DFT results

gas-phase reaction HF + cyclo[CH2SiH2CH2SiH2] → CH3SiH2CH2SiH2F, second reactant: a molecular model of a carbosilane ring of two Si; surface modeled: a low-k organosilicate by ωB97M-V//ωB97X-D3(BJ) -> Eckart tunnelling correction κ for the highest-energy TS at 100 °C 1.9, Eckart tunnelling correction κ for the highest-energy TS at 200 °C 1.5, Eckart tunnelling correction κ for the highest-energy TS at 300 °C 1.3, Eckart tunnelling correction κ for the highest-energy TS at 400 °C 1.2
gas-phase ligand exchange Ru(EtCp)(dmpd) + Al(CH3)3 → Ru(EtCp)(CH3) + Al(dmpd)(CH3)2, dmpd: 2,4-dimethylpentadienyl by ωB97M-V//ωB97X-D3(BJ) -> Eckart tunnelling correction κ for the highest-energy TS at 100 °C 1, Eckart tunnelling correction κ for the highest-energy TS at 200 °C 1, Eckart tunnelling correction κ for the highest-energy TS at 300 °C 1, Eckart tunnelling correction κ for the highest-energy TS at 400 °C 1
the gas-phase abstraction Ta((CH3)3CN)(N(CH3)2)3 + H → Ta((CH3)3CN)(CH3NCH2)(N(CH3)2)2 + H2 by ωB97M-V//ωB97X-D3(BJ) -> Eckart tunnelling correction κ for the highest-energy TS at 100 °C 2.3, Eckart tunnelling correction κ for the highest-energy TS at 200 °C 1.7, Eckart tunnelling correction κ for the highest-energy TS at 300 °C 1.4, Eckart tunnelling correction κ for the highest-energy TS at 400 °C 1.3
the gas-phase ligand exchange MoCl4 + SiH(CH3)3 → MoHCl3 + SiCl(CH3)3 by ωB97M-V//ωB97X-D3(BJ) -> Eckart tunnelling correction κ for the highest-energy TS at 100 °C 1, Eckart tunnelling correction κ for the highest-energy TS at 200 °C 1, Eckart tunnelling correction κ for the highest-energy TS at 300 °C 1, Eckart tunnelling correction κ for the highest-energy TS at 400 °C 1
MoO2F2 + AlH3 → MoH(O)2F + AlH2F (gas-phase ligand exchange) by ωB97M-V//ωB97X-D3(BJ) -> Eckart tunnelling correction κ for the highest-energy TS at 100 °C 1, Eckart tunnelling correction κ for the highest-energy TS at 200 °C 1, Eckart tunnelling correction κ for the highest-energy TS at 300 °C 1, Eckart tunnelling correction κ for the highest-energy TS at 400 °C 1
gas-phase reaction of RhCl(PF3)2 with NH3 giving the oxidative-addition product RhH(NH2)Cl(PF3)2 by ωB97M-V//ωB97X-D3(BJ) -> Eckart tunnelling correction κ for the highest-energy TS at 100 °C 1.7, Eckart tunnelling correction κ for the highest-energy TS at 200 °C 1.4, Eckart tunnelling correction κ for the highest-energy TS at 300 °C 1.2, Eckart tunnelling correction κ for the highest-energy TS at 400 °C 1.2
gas-phase reaction Si(CH3)3(OCH3) + cyclo[OSiH2OSiH2OSiH2] → Si(CH3)3(OSiH2OSiH2OSiH2OCH3), second reactant: a molecular model of a siloxane ring of three Si; surface modeled: silica by ωB97M-V//ωB97X-D3(BJ) -> Eckart tunnelling correction κ for the highest-energy TS at 100 °C 1, Eckart tunnelling correction κ for the highest-energy TS at 200 °C 1, Eckart tunnelling correction κ for the highest-energy TS at 300 °C 1, Eckart tunnelling correction κ for the highest-energy TS at 400 °C 1
AlH(CH3)2 + SiCl4 → AlH(CH3)Cl + SiCl3CH3 (gas-phase ligand exchange) by ωB97M-V//ωB97X-D3(BJ) -> Eckart tunnelling correction κ for the highest-energy TS at 100 °C 1, Eckart tunnelling correction κ for the highest-energy TS at 200 °C 1, Eckart tunnelling correction κ for the highest-energy TS at 300 °C 1, Eckart tunnelling correction κ for the highest-energy TS at 400 °C 1
gas-phase ligand exchange Si(CH3)3(N(CH3)2) + Si2H6 → SiH(CH3)3 + CH3N(CH3)SiH2SiH3 by ωB97M-V//ωB97X-D3(BJ) -> Eckart tunnelling correction κ for the highest-energy TS at 100 °C 1, Eckart tunnelling correction κ for the highest-energy TS at 200 °C 1, Eckart tunnelling correction κ for the highest-energy TS at 300 °C 1, Eckart tunnelling correction κ for the highest-energy TS at 400 °C 1
the gas-phase reaction Si(OCH3)3(CH2CH2CH3) + SiH3OH → Si(OCH3)2(OSiH3)(CH2CH2CH3) + CH3OH, second reactant: a molecular model of a lone silanol, in its smallest model; surface modeled: silica by ωB97M-V//ωB97X-D3(BJ) -> Eckart tunnelling correction κ for the highest-energy TS at 100 °C 1.5, Eckart tunnelling correction κ for the highest-energy TS at 200 °C 1.3, Eckart tunnelling correction κ for the highest-energy TS at 300 °C 1.2, Eckart tunnelling correction κ for the highest-energy TS at 400 °C 1.1
TaI4 + CH3I abstraction channel of the gas-phase TaI5 + CH3 reaction by ωB97M-V//ωB97X-D3(BJ) -> Eckart tunnelling correction κ for the highest-energy TS at 100 °C 1, Eckart tunnelling correction κ for the highest-energy TS at 200 °C 1, Eckart tunnelling correction κ for the highest-energy TS at 300 °C 1, Eckart tunnelling correction κ for the highest-energy TS at 400 °C 1
gas-phase protolysis MoO2Br2 + HN(CH3)2 → MoO2(N(CH3)2)Br + HBr by ωB97M-V//ωB97X-D3(BJ) -> Eckart tunnelling correction κ for the highest-energy TS at 100 °C 1.3, Eckart tunnelling correction κ for the highest-energy TS at 200 °C 1.2, Eckart tunnelling correction κ for the highest-energy TS at 300 °C 1.1, Eckart tunnelling correction κ for the highest-energy TS at 400 °C 1.1